compound & symmetry & case & functional & result \\
\hline
Cu$_{2}$GeS$_{2}$Te & #44 & +1% uniaxial strain along [010] & r²SCAN & lowest optical phonon at the zone centre (negative if imaginary) 66.46 cm⁻¹ \\
CuPS$_{3}$ & #136 & at 6 GPa & r2SCAN+D4 & lowest optical phonon at the zone centre (negative if imaginary) 49.59 cm⁻¹; mean electronic relative permittivity 7.761; long-wavelength refractive index (mean over directions) 2.786 \\